Calculated properties

Zn6SSe2Te3 (Amm2, no. 38) by r2SCAN+rVV10+SOC (remark: doubtful: it includes the strain energy of another functional's geometry) -> enthalpy of formation -0.7 eV atom⁻¹
Hg3Zn3SSe5 (P3m1, no. 156), +2.4% biaxial strain in the (0001) plane by MACE-MPA-0 (machine-learned potential) -> mean atomic volume 27 A^3/atom
AuCu4Ni2 (P-1, no. 2) by PET-OMat-S (machine-learned potential) -> mean atomic volume 12 A^3/atom
chalcopyrite AgInSe2, -0.5% biaxial strain in the (110) plane by r²SCAN -> energy difference ΔE with respect to the unstrained lattice 0.333 meV per atom, direction-averaged in-plane stress σ_ip (positive for tension) -0.354 GPa